Simulation summary

When the reaction [CH3O3S]* + Ru(EtCp)2 → EtCp* + [CH3O3S]Ru(EtCp) (Ru(EtCp)2 = bis(ethylcyclopentadienyl)ruthenium) at a full inhibitor layer of methanesulfonic acid (bound by MeSO3H + NH2* → CH3SO3* + NH3; 3.4 per nm²) on amorphous Si₃N₄, surface groups: 4.3 NH₂/nm² + 4.3 NH/nm² (A = 1.16 nm² per cell) is calculated with ωB97M-V//r2SCAN+rVV10 (remark: not checked against measurements; from a constrained structure, not a true saddle; its edge-sharing tetrahedra may be unusually reactive; one patch of a glass that a learned potential made; the slab has a lower form), the TS energy relative to separated reactants is 5.06 eV and the barrier height measured from the adsorbed state is 5.95 eV.
When the reaction O-H* + HfCp(NMe2)3 → O-Hf(C5H5)(NMe2)2* + HNMe2 (HfCp(NMe2)3 = (cyclopentadienyl)tris(dimethylamido)hafnium) at a full inhibitor layer of methanesulfonic acid (bound by MeSO3H + OH* → CH3SO3* + H2O; 3.4 per nm²), less one molecule per cell, on amorphous SiO2 with 4.1 OH per nm² (1.45 nm² cell) is calculated with HSE06-D3(BJ)//r2SCAN+rVV10 (remark: not checked against measurements; an unconfirmed saddle; one patch of a glass that a learned potential made; the slab has a lower form), the TS energy relative to separated reactants is -0.28 eV, the barrier height measured from the adsorbed state is 0.59 eV and the shift of the transition-state energy by the inhibitor, inhibited less uninhibited surface, each at its best site is 1.39 eV.
When the reaction Hf(NMe2)4 → Hf(NMe2)3* + NMe2* (Hf(NMe2)4 = tetrakis(dimethylamido)hafnium) at a full inhibitor layer of diethyl sulfide (bound by Et2S → C2H5S* + C2H5*; 2.7 per nm²) on bare W(110) slab (A = 1.48 nm² per cell) is calculated with r2SCAN+rVV10 (remark: not checked against measurements; the inhibitors move aside, over an unknown barrier), the TS energy relative to separated reactants is 1.73 eV, the barrier height measured from the adsorbed state is 2.50 eV, the shift of the transition-state energy by the inhibitor, inhibited less uninhibited surface, each at its best site is 5.31 eV and the energy of the adsorbed products relative to the separated reactants is 1.13 eV.
When the reaction RuO4 → RuO3* + O* at a full inhibitor layer of ethanethiol (bound by EtSH → C2H5S* + ½ H2; 6.1 per nm²), less one molecule per cell, on bare Cu(111) slab (A = 1.48 nm² per cell) is calculated with rev-vdW-DF2//r2SCAN+rVV10 (remark: not checked against measurements; from a constrained structure, not a true saddle), the TS energy relative to separated reactants is -1.42 eV, the barrier height measured from the adsorbed state is 0.83 eV and the shift of the transition-state energy by the inhibitor, inhibited less uninhibited surface, each at its best site is 0.37 eV.
We ran rev-vdW-DF2//r2SCAN+rVV10 on the reaction [C4H9S]* + AlCl3 → Cl* + [C4H9S]AlCl2 at a full inhibitor layer of butanethiol (bound by BuSH → C4H9S* + ½ H2; 5.7 per nm²) on bare Ru(0001) slab (A = 1.57 nm² per cell) (remark: not checked against measurements; the top may be a constrained point on the way into the layer) and found that its TS energy relative to separated reactants is 1.75 eV.
We ran r2SCAN+rVV10 on the reaction [C4H7O]* + Ru(EtCp)(dmpd) → dmpd* + [C4H7O]Ru(EtCp)* (Ru(EtCp)(dmpd) = (2,4-dimethylpentadienyl)(ethylcyclopentadienyl)ruthenium) at a full inhibitor layer of butanal (bound by butanal → C4H7O* + ½ H2; 5.6 per nm²) on clean TiN(100) (A = 1.78 nm² per cell) (remark: not checked against measurements; from a constrained structure, not a true saddle) and found that its TS energy relative to separated reactants is 5.62 eV and its barrier height measured from the adsorbed state is 6.19 eV.
When the reaction O-[C3H9Si]* + MoO2Cl2 → O-MoOCl2(O[C3H9Si])* at a full inhibitor layer of (diethylamino)trimethylsilane (bound by SiMe3(NEt2) + H* → SiC3H9* + C4H11N; 2.7 per nm²) on amorphous Al2O3 with 7.2 OH per nm² (1.11 nm² cell) is calculated with optB88-vdW//r2SCAN+rVV10 (remark: not checked against measurements; one patch of a glass that a learned potential made; the slab has a lower form), the TS energy relative to separated reactants is 0.72 eV, the barrier height measured from the adsorbed state is 1.35 eV and the energy of the adsorbed products relative to the separated reactants is -0.54 eV.
When the reaction O-H* + HfI4 → O-HfI3* + HI at a full inhibitor layer of acetylacetone (enol) (bound by Hacac + OH* → C5H7O2* + H2O; 3.3 per nm²) on amorphous HfO₂ surface with an OH density of 6.7 nm⁻² (A = 1.19 nm² per cell) is calculated with rev-vdW-DF2//r2SCAN+rVV10 (remark: not checked against measurements; a surface atom is drawn up, over an unknown barrier; an unconfirmed saddle; one patch of a glass that a learned potential made), the TS energy relative to separated reactants is 0.72 eV, the barrier height measured from the adsorbed state is 1.21 eV and the shift of the transition-state energy by the inhibitor, inhibited less uninhibited surface, each at its best site is 2.45 eV.